First-principles data

We ran r²SCAN on Ge3Zr2 (Cmcm, no. 63) (non-spin-polarized) and found that its density is 7.10 g/cm³, its cohesive energy is 5.19 eV/atom and its states at Fermi level is 0.372 per eV per atom.
We ran r2SCAN+rVV10 on AsClZn2 (Pbam, no. 55) and found that its density is 4.48 g/cm³ and its cohesive energy is 2.58 eV/atom.
When Ca3FeO12ScSi3 (Ia-3, no. 206) is calculated with r2SCAN+U, the density is 3.68 g/cm³ and the energy above competing phases is 2 meV/atom.
We ran r²SCAN on MnN2W (P6_3/mmc, no. 194) and found that its density is 10.98 g/cm³ and its cohesive energy is 5.82 eV/atom.
We ran r²SCAN on KPt4Si4 (I422, no. 97) and found that its density is 9.50 g/cm³, its cohesive energy is 5.45 eV/atom and its states at Fermi level is 0.115 per eV per atom. When KPt4Si4 (tetragonal, I4/mcm) is measured, the density is 9.34 g/cm³ (directly measured, not X-ray density).
When Cs2Mo6Te3Se3 (P-6) is calculated with r2SCAN+rVV10, the density is 6.29 g/cm³, the energy above competing phases is 10 meV/atom, the cohesive energy is 4.52 eV/atom and the states at Fermi level is 0.03 per eV per atom.
We ran r²SCAN on CaHfLaLuO6 (Pc, no. 7) and found that its density is 7.62 g/cm³, its energy above competing phases is 11 meV/atom and its cohesive energy is 7.09 eV/atom.
When AcAlO6SrTi (P4_2/mmc, no. 131) is calculated with r²SCAN, the density is 6.90 g/cm³, the energy above competing phases is -5 meV/atom and the cohesive energy is 6.59 eV/atom.
When Co2Dy2Sn (Immm, no. 71) is calculated with r²SCAN, the density is 9.39 g/cm³, the energy above competing phases is 118 meV/atom and the states at Fermi level is 0.63 per eV per atom.
When AlSe3Si2Zr3 (Pmmn, no. 59) is calculated with r²SCAN, the density is 5.78 g/cm³, the energy above competing phases is 27 meV/atom, the cohesive energy is 5.32 eV/atom and the states at Fermi level is 0.21 per eV per atom.
We ran r²SCAN on As2Na3O14Sb3 (P2_1/c, no. 14) and found that its density is 4.76 g/cm³, its energy above competing phases is -22 meV/atom and its cohesive energy is 4.21 eV/atom.
When GeNi4O6 (C2/m, no. 12) is calculated with r2SCAN+U, the density is 6.27 g/cm³ and the energy above competing phases is 71 meV/atom.